First-principles data

crystal & symmetry & case & functional & result \\
\hline
Cu2Sr3Ge3 & Pnma & - & DFT (r2SCAN) & shear modulus 30 GPa; Young modulus 74 GPa \\
orthorhombic perovskite InBiO3 & Pna21 & - & hybrid DFT (HSE06) & calculated lowest direct bandgap 4.31 eV; calculated energy gap including spin-orbit interaction 3.75 eV \\
Ga2Sr3N4 & C2/c & start: r²SCAN & G0W0 from r²SCAN & lowest direct r2SCAN+G0W0 bandgap 2.99 eV; Eg,dir − Eg (G0W0 on r2SCAN) 0.00 eV \\
HgHf15C8N8 & P1 & - & DFT (r2SCAN) & magnetic moment 0.00 Bohr magnetons per atom \\